Calculated properties

Crystal, Case, Functional, Remark, Result
gaseous Rh(PF3)3⁺, "singlet, cation of: tris(trifluorophosphine)rhodium", ωB97X-D3(BJ), -, zero-point energy 0.918 eV
gaseous YEtCl2, name: dichloro(ethyl)yttrium, ωB97X-D3(BJ), -, zero-point energy 1.763 eV
gaseous n-C5H12⁺, "doublet, cation of: pentane", ωB97X-D3(BJ), -, zero-point energy 4.236 eV
gaseous ZrCpH, name: (cyclopentadienyl)hydridozirconium, ωB97X-D3(BJ), -, zero-point energy 2.397 eV
gaseous CrO2H(OiPr)⁻, "doublet, anion of: hydrido(isopropoxo)dioxochromium", ωB97X-D3(BJ), -, zero-point energy 3.039 eV
gaseous Mo(O)H⁻, "quintet, anion of: hydridooxomolybdenum", ωB97X-D3(BJ), a ground state's spin is unsure, zero-point energy 0.187 eV
gaseous Ir(OH)3, name: trihydroxoiridium, ωB97X-D3(BJ), -, zero-point energy 1.189 eV; lowest harmonic wavenumber ν̃_min 200 1/cm; highest ν_harm 3766 1/cm
gaseous MoO2Cl(NEtMe), name: chloro(ethylmethylamido)dioxomolybdenum, ωB97X-D3(BJ), -, zero-point energy 3.261 eV